LiZnInAsP in Pmm2 / HSE06 / assured p-type complexity factor at the HSE06 level 2.1 / assured valence-band density of states effective mass at the HSE06 level 0.40 m_e / HSE06 Fermi surface complexity factor for electrons 0.9 / effective mass m* of electrons along the axis of smallest mass from the HSE06 hybrid functional 0.09 m_e / HSE06 electron effective mass along the heaviest direction 0.12 m_e / smallest HSE06-calculated vertical energy difference between the electron band and the next band near the CB edge 0.60 eV